Simulation summary

baddeleyite-type HfO2, S-La pair (S_{O}–La_{Hf}) | HSE06 (remark: La_Hf–S_O(+5) may not be converged; the host may rearrange around La_Hf–S_O(+5); a level of La_Hf–S_O may be missing) | net spin magnetic moment ms at defect charge +5: 0 μ_B